[r2SCAN+U] Co2 Cr1 O24 P6 Ti3 [R3]: elastic shear modulus = 62.1 GPa, elastic modulus (E) = 163 GPa, transverse contraction ratio = 0.31, density = 3.37 g cm⁻³, hydrostatic bulk modulus = 143 GPa, Ranganathan–Ostoja-Starzewski anisotropy index = 0.11
[r2SCAN+rVV10] Ir1 Pt2 Te6 [P3̄1m]: elastic shear modulus = 38.8 GPa, elastic modulus (E) = 96.1 GPa, transverse contraction ratio = 0.24, density = 10.1 g cm⁻³, hydrostatic bulk modulus = 52.1 GPa, Ranganathan–Ostoja-Starzewski anisotropy index = 1.7
[r²SCAN] Mn1 Pd2 Pt1 [P4/mmm]: elastic shear modulus = 63.1 GPa, elastic modulus (E) = 170 GPa, transverse contraction ratio = 0.34, density = 12.9 g cm⁻³, hydrostatic bulk modulus = 180 GPa, Ranganathan–Ostoja-Starzewski anisotropy index = 0.94
[r²SCAN] Ca5 In1 Zn4 [P4/mmm]: elastic shear modulus = 24.8 GPa, elastic modulus (E) = 60.9 GPa, transverse contraction ratio = 0.23, density = 3.81 g cm⁻³, hydrostatic bulk modulus = 37.0 GPa, Ranganathan–Ostoja-Starzewski anisotropy index = 1.1
[r²SCAN] LaNi2ZnAl4 [Immm]: elastic shear modulus = 58.3 GPa, elastic modulus (E) = 146 GPa, transverse contraction ratio = 0.25, density = 5.29 g cm⁻³, hydrostatic bulk modulus = 95.9 GPa, Ranganathan–Ostoja-Starzewski anisotropy index = 0.33
[r²SCAN] LiSmGe2 [Pnma]: elastic shear modulus = 45.3 GPa, elastic modulus (E) = 110 GPa, transverse contraction ratio = 0.21, density = 6.25 g cm⁻³, hydrostatic bulk modulus = 60.0 GPa, Ranganathan–Ostoja-Starzewski anisotropy index = 0.63
[r²SCAN] ScGeNbO6 [P42nm]: elastic shear modulus = 109 GPa, elastic modulus (E) = 280 GPa, transverse contraction ratio = 0.29, density = 5.15 g cm⁻³, hydrostatic bulk modulus = 213 GPa, Ranganathan–Ostoja-Starzewski anisotropy index = 1.2
[r²SCAN] As1 Co1 Rh1 [P4/nmm]: elastic shear modulus = 72.6 GPa, elastic modulus (E) = 194 GPa, transverse contraction ratio = 0.34, density = 10 g cm⁻³, hydrostatic bulk modulus = 198 GPa, Ranganathan–Ostoja-Starzewski anisotropy index = 0.23
[r²SCAN] Mo1 Ru3 [Imm2]: elastic shear modulus = 171 GPa, elastic modulus (E) = 436 GPa, transverse contraction ratio = 0.27, density = 11.9 g cm⁻³, hydrostatic bulk modulus = 319 GPa, Ranganathan–Ostoja-Starzewski anisotropy index = 0.05
[r2SCAN+rVV10] Cu1 Rh1 Sr2 [R3m]: elastic shear modulus = 12.2 GPa, elastic modulus (E) = 32.1 GPa, transverse contraction ratio = 0.32, density = 4.64 g cm⁻³, hydrostatic bulk modulus = 26.2 GPa, Ranganathan–Ostoja-Starzewski anisotropy index = 4.4
[r²SCAN] In2 N1 Sr6 [Fm3̄m]: elastic shear modulus = 16.7 GPa, elastic modulus (E) = 41.3 GPa, transverse contraction ratio = 0.24, density = 4.12 g cm⁻³, hydrostatic bulk modulus = 26.3 GPa, Ranganathan–Ostoja-Starzewski anisotropy index = 1.1
[r²SCAN] NbW4Mo5 [P4/mmm]: elastic shear modulus = 132 GPa, elastic modulus (E) = 342 GPa, transverse contraction ratio = 0.30, density = 13.6 g cm⁻³, hydrostatic bulk modulus = 281 GPa, Ranganathan–Ostoja-Starzewski anisotropy index = 0.18
[r²SCAN] Rh1 Ta1 Ti1 [Cmcm]: elastic shear modulus = 75.5 GPa, elastic modulus (E) = 202 GPa, transverse contraction ratio = 0.33, density = 11.6 g cm⁻³, hydrostatic bulk modulus = 203 GPa, Ranganathan–Ostoja-Starzewski anisotropy index = 0.27
[r2SCAN+rVV10] La2 P1 S1 [P4/mmm]: elastic shear modulus = 48.4 GPa, elastic modulus (E) = 122 GPa, transverse contraction ratio = 0.26, density = 5.36 g cm⁻³, hydrostatic bulk modulus = 83.5 GPa, Ranganathan–Ostoja-Starzewski anisotropy index = 1.2
[r2SCAN+U] Co1 Nb1 O8 Sr4 [Cmmm]: elastic shear modulus = 82.8 GPa, elastic modulus (E) = 208 GPa, transverse contraction ratio = 0.25, density = 5.57 g cm⁻³, hydrostatic bulk modulus = 140 GPa, Ranganathan–Ostoja-Starzewski anisotropy index = 0.12
[r²SCAN] YCuZn [C2/m]: elastic shear modulus = 26.0 GPa, elastic modulus (E) = 70.7 GPa, transverse contraction ratio = 0.36, density = 6.51 g cm⁻³, hydrostatic bulk modulus = 81.7 GPa, Ranganathan–Ostoja-Starzewski anisotropy index = 1.9
[r2SCAN+rVV10] Sb1 Se2 Te1 Y4 [P2/m]: elastic shear modulus = 41.4 GPa, elastic modulus (E) = 105 GPa, transverse contraction ratio = 0.27, density = 6.01 g cm⁻³, hydrostatic bulk modulus = 75.1 GPa, Ranganathan–Ostoja-Starzewski anisotropy index = 1.9
[r²SCAN] Ga6 La1 Ni1 [P4/mmm]: elastic shear modulus = 45.4 GPa, elastic modulus (E) = 117 GPa, transverse contraction ratio = 0.28, density = 7.12 g cm⁻³, hydrostatic bulk modulus = 90.0 GPa, Ranganathan–Ostoja-Starzewski anisotropy index = 0.04
[r2SCAN+rVV10] Hf1 Se3 [P2₁/m]: elastic shear modulus = 24.4 GPa, elastic modulus (E) = 60.6 GPa, transverse contraction ratio = 0.24, density = 7.30 g cm⁻³, hydrostatic bulk modulus = 35.3 GPa, Ranganathan–Ostoja-Starzewski anisotropy index = 2.3
[r²SCAN] defect chalcopyrite MnGa₂S₄: elastic shear modulus = 24.4 GPa, elastic modulus (E) = 61.9 GPa, transverse contraction ratio = 0.27, density = 3.50 g cm⁻³, hydrostatic bulk modulus = 44.3 GPa, Ranganathan–Ostoja-Starzewski anisotropy index = 1.1 [lab value: MnGa2S4 (α, C2/c): density 3.6 g/cm³ (X-ray density)]
[r²SCAN] MgZn2TeO6 [C2/c]: elastic shear modulus = 35.6 GPa, elastic modulus (E) = 95.3 GPa, transverse contraction ratio = 0.34, density = 5.02 g cm⁻³, hydrostatic bulk modulus = 79.8 GPa, Ranganathan–Ostoja-Starzewski anisotropy index = 2.2
[r2SCAN+U] Mg6ZnCoO8 [P4/mmm]: elastic shear modulus = 119 GPa, elastic modulus (E) = 291 GPa, transverse contraction ratio = 0.22, density = 4.39 g cm⁻³, hydrostatic bulk modulus = 173 GPa, Ranganathan–Ostoja-Starzewski anisotropy index = 0.15
[r²SCAN] Sc3As2 [Pnma]: elastic shear modulus = 56.2 GPa, elastic modulus (E) = 140 GPa, transverse contraction ratio = 0.24, density = 4.62 g cm⁻³, hydrostatic bulk modulus = 90.3 GPa, Ranganathan–Ostoja-Starzewski anisotropy index = 0.23
[r²SCAN] ordered Ti₂Sn₀.₅Ge₀.₅C [P6̄m2]: elastic shear modulus = 108 GPa, elastic modulus (E) = 264 GPa, transverse contraction ratio = 0.22, density = 6.00 g cm⁻³, hydrostatic bulk modulus = 156 GPa, Ranganathan–Ostoja-Starzewski anisotropy index = 0.01